DFT results

Pb8S3Se4Te [P4/mmm], Cl substituting for Se (site 2 of 2), 1 in 8 by r2SCAN meta-GGA => lattice parameter a 4.370 Å, c-axis lattice parameter 24.53 Å, mean dopant-site bond length (CN = 6) 3.116 Å, atomic volume change ΔΩ/Ω_0 0.304 %
Ir3Pt [No. 139], nickel incorporated on the platinum sublattice, site fraction 1/8 by r2SCAN meta-GGA => average DOS within approximately ±0.4 eV of the Fermi level 1.069 states/eV per atom
TiCuAl [No. 187], neutral titanium vacancy defect, 36-atom supercell by r2SCAN meta-GGA => average DOS within approximately ±0.4 eV of the Fermi level 0.713 states/eV per atom
Ta4WC2N3 [No. 156] by r2SCAN meta-GGA => average DOS within approximately ±0.4 eV of the Fermi level 0.275 states/eV per atom
Cu2Au2InSb [No. 44] by r2SCAN meta-GGA => mean bond length at the Au site for 6-fold coordination 2.698 Å
VW [P4/nmm] by HSE06 hybrid DFT => calculated VBM–CBM gap 0.00 eV
silicon carbide [No. 156] by r2SCAN meta-GGA => median energy of optical excitations 8.001 eV
Co2AlSi, thin film exposing the (110) face, film thickness ~8 Å, plane indexed on the ordered lattice, In replacing the outermost Al atoms by GAM => magnetic moment 0.18 μB per atom